Computed values

formula & symmetry & case & functional & remark & result \\
\hline
product complex of the gas-phase silylation Al(N(CH3)2)3 + SiH4 → Al(N(CH3)2)2(SiH3) + HN(CH3)2 & - & calculated as a singlet & r2SCAN-D4//ωB97X-D3(BJ) & not checked against measurements & ΔH_298 with respect to the isolated reactants -32.3 kJ mol⁻¹ \\
wurtzite ZnO with Be on 4.17% of the cation sites & - & stress-free, one quasi-random Zn46Be2O48 cell, single domain & r2SCAN+rVV10 & - & clamped-ion piezoelectric constant e33 -0.68 C/m²; internal-strain part of the piezoelectric stress constant e33 1.99 C/m²; clamped-ion component C33 of the elastic tensor 321 GPa \\
polar orthorhombic hafnium(IV) oxide & Pca2$_{1}$, no. 29 & Li replacing Hf, under the most favourable growth conditions for the dopant, Δμ_Li = -2.8 eV and Δμ_Hf = -9.15 eV relative to the elemental phases & r2SCAN with HSE06 band edges & not checked against measurements & formation energy at the VBM for charge state +1 4.08 eV; formation energy at the VBM for charge state 0 4.90 eV; formation energy at the VBM for charge state -1 5.88 eV; formation energy at the VBM for charge state -2 7.66 eV; formation energy at the VBM for charge state -3 9.03 eV; E$_{form}$ (E$_{F}$ at midgap) -0.10 eV \\
reaction Sc(Me-amd)Cp2(g) + 2 [AlI3]2(g) + 5 H2(g) → Al3Sc(s) + AlCp(g) + CpH(g) + CH3NCCH2(g) + HCN(g) + 12 HI(g) & - & Me-amd: N,N'-dimethylacetamidinate & ωB97M(2) with measured sublimation enthalpies and rev-vdW-DF2's formation energy of the solid & the same calculation in ωB97M-V missed its lab check & Δ$_{r}$H(298 K) 19.94 eV \\
loss of one H atom from adsorbed CH$_{3}$OH to the Mo(110) surface, leaving CH$_{3}$O* and H*, at a CH$_{2}$CHCH$_{2}$ precoverage of 2.7 per nm² & - & 1.12 nm² surface supercell & optB88-vdW//rev-vdW-DF2 & the same calculation in rev-vdW-DF2 missed its lab check on clean surfaces' barriers & activation energy from the adsorbed reactant 0.29 eV; reverse activation energy relative to the separately adsorbed products 1.89 eV; ΔΔE_TS (covered − clean, each vs. gas phase) 0.18 eV \\
YAl$_{3}$N$_{4}$ & Cm, no. 8 & Ni interstitial defect, alloy with ordered site occupancies & DFT-r2SCAN & a lower state may be missing & unpaired electron count at charge +3 1; unpaired electron count at charge +2 2; unpaired electron count at charge +1 1; unpaired electron count at charge 0 0.0; μ_Ni in the PAW sphere at defect charge state q = +3 0.67 μ_B; μ_Ni in the PAW sphere at defect charge state q = +2 1.38 μ_B \\
a free-standing (100) film of 6 cation layers cut from monoclinic (P21/c) ZrO2 & - & with 1 NH3 taken up on each face per 28 Å² cell & one-shot HSE06 on r2SCAN+rVV10 orbitals and geometries & not checked against measurements; sensitive to the arrangement of H & IE shift vs. bare film (from bulk E$_{v}$, avg. of both faces) -1.94 eV \\
the gas-phase dissociative electron attachment e⁻ + SiMe2(SiH3) → SiMe(SiH3) + CH3⁻ & - & - & ωB97M-V//ωB97X-D3(BJ) & not checked against measurements & 0 K thermochemical limit for the reaction 2.69 eV \\
methylated amorphous SiO2 (a model of SiOCH), with 2.8 Si-CH3 and 1.4 OH per nm² & - & bis(ethylcyclopentadienyl)ruthenium adsorbed on a full inhibitor layer of butyltrihydroxysilane (bound by Si(nBu)(OH)3 → SiC4H11O3* + H*; 2.8 per nm²), 1.45 nm² cell & r2SCAN+rVV10 & one patch of a glass that a learned potential made; the slab may have a lower form & d$_{min}$(H_molecule–H_inhibitor) 2.25 Å; height of the precursor Ru atom above the topmost heavy atom of the undisturbed layer 0.4 Å; net Bader charge on the adsorbed molecule 0.01 e \\
Si(100)-(2×1), with one Cl on each dimer atom, after replacing 0.8 Cl per nm² by F & - & 1.18 nm² cell & r2SCAN+rVV10 & - & mean atoms-in-molecules (AIM) charge by Bader partitioning for added F with Si coordination number 1 -0.87 e; mean bonded F-Si interatomic distance, added F attached to 1 Si 1.602 Å \\
SiBr$_{2}$Cl$_{2}$_ads → SiBrCl$_{2}$_ads + Br_ads on silicon-terminated NbSi$_{2}$(10$\bar{1}$2) & - & - & harmonic transition-state theory on optB88-vdW//rev-vdW-DF2 & the same calculation in rev-vdW-DF2 missed its lab check on barriers & log10(k$_{1}$/s⁻¹), forward step, T = 200 °C 8.9; log10(k$_{1}$/s⁻¹), forward step, T = 300 °C 9.5; log10(k$_{1}$/s⁻¹), forward step, T = 400 °C 10.0; log10 of the reverse rate constant in s⁻¹ at 300 °C, per site at unit coverages -2.3; log10 of the reactive sticking coefficient at 300 °C -2.7 \\
amorphous In-Ga-Zn oxide (In:Ga:Zn = 2:1:2) & - & hydroxyl's O at interstitial H (charge -1; with two electrons trapped on metals) & LAK ΔSCF on r2SCAN geometries & a learned potential made the glass; most sites may ionize in a larger cell; some sites aren't minima in HSE06; most sites include a lasting rearrangement of the glass; most sites are probably less stable than at charge +1 & O 1s XPS BE shift variability between sites (1 SD, n = 16) 0.48 eV \\
reaction Ti(C6H6)2(g) + AlH3(N(CH3)3)(g) → TiAl(s) + 11/6 C6H6(g) + N(CH3)3(g) + CH4(g) & - & - & optB88-vdW//rev-vdW-DF2 & this method missed its lab check, putting depositions too far uphill & reaction energy from total electronic energies -1.62 eV; reaction free energy at 200 °C with each gas at 1 bar -2.59 eV; reaction free energy at 300 °C with each gas at 1 bar -2.83 eV; reaction free energy at 400 °C with each gas at 1 bar -3.07 eV \\
gaseous C6H5Cl & - & name: chlorobenzene & r2SCAN-D4//ωB97X-D3(BJ) & not checked against measurements; the ion is at best metastable & AEA to a markedly elongated anion structure -0.12 eV; vertical detachment energy (VDE) of the highly stretched anion 2.39 eV \\
beta-trisilicon tetranitride & P6$_{3}$/m, no. 176 & Ti replacing Si complexed with a vacant N site, charge -3, spin 1, on the N site with 3 Si at a mean 1.74 Å, about Cs symmetry, nucleus: Si with 4 N at 1.71 to 1.75 Å, 5.14 Å from the atom with the most spin, mean of 2 alike & r2SCAN on HSE06 geometries & the ground state is unsure; the isotropic part lacks core polarization & isotropic hyperfine constant a(²⁹Si) -7.12 MHz; b(²⁹Si) (A∥ = a + 2b) -0.32 MHz \\
face-centered cubic elemental rhodium & - & - & r2SCAN+SOC & not checked against measurements & combined area of the spin-up and spin-down Fermi surfaces 92.3 Å⁻²; average Fermi velocity 6.77 ×10⁵ m/s; Fermi-level DOS per atom 1.22 states/(eV atom) \\